Calculated properties

r²SCAN+rVV10 gives CaZr2I4Cl2 (space group P-3m1) a volumetric mass density of 4.97 g/cm^3, a formation energy with respect to competing phases of 52 meV/atom and a cohesive energy of 4.11 eV atom⁻¹.
DFT (r2SCAN) predicts that ScTcZnZr (space group F-43m, No. 216) has a volumetric mass density of 6.99 g/cm^3, a formation energy with respect to competing phases of 65 meV/atom, a cohesive energy of 4.71 eV atom⁻¹ and a density of states at the Fermi energy of 0.59 per eV per atom.